{"formula": "Au at the Σ9 (114)[1-10] symmetric tilt grain boundary in bcc Mo", "case": "one solute atom per 0.84 nm²", "xc": "RPBE", "remark": "only its sign in r2SCAN was checked against measurements", "solute-induced change in the work of separation per solute atom in the Rice-Wang model, solute staying where cleavage leaves it (negative = embrittling) [eV]": -0.92}